{"compound": "TiN", "space_group": "Fm3̄m, No. 225", "system": "open step along [112̄] on the Ti-terminated (111) surface, monolayer-high unreconstructed step from the (375) vicinal surface, terrace width 7.4 Å, most stable edge termination in PBEsol for μ midway between the elemental limits, lowest-coordinated edge atom Ti (CN 3), N excess of 1 per step period over bulk plus terraces", "method": "LDA on rescaled PBEsol geometries", "remark": "such dipoles came out smaller than the few measured ones", "step dipole moment per period (positive if it lowers the work function) [D]": 0.805}
{"compound": "Co", "space_group": "P6₃/mmc, No. 194", "system": "step edge parallel to [0001] between (101̄0) terraces, (41̄3̄0) vicinal slab, no reconstruction, step height 1 layer, terrace width 8.6 Å, short first interlayer spacing on the terrace, second-lowest-energy step-edge termination (PBEsol), minimum coordination number 5 at Co", "method": "RPBE on rescaled PBEsol geometries", "remark": "such dipoles came out smaller than the few measured ones", "step dipole moment per period (positive if it lowers the work function) [D]": 0.319}
{"compound": "Pt", "space_group": "Fm3̄m, No. 225", "system": "open ledge with line direction [112̄] on the (111)-oriented surface, obtained from the unreconstructed stepped (354) surface with single-layer steps and 11.1 Å terraces", "method": "LDA on rescaled PBEsol geometries", "remark": "such dipoles came out smaller than the few measured ones", "step dipole moment per period (positive if it lowers the work function) [D]": 0.253}